First-principles data

* Zr6GaP2 (space group P-62m): BEEF-vdW (remark: doubtful: it includes the strain energy of another functional's geometry) formation energy per atom -0.84 eV atom⁻¹
* VCo2Pt (space group P4/mmm): DFT (PBEsol) formation energy per atom -0.33 eV atom⁻¹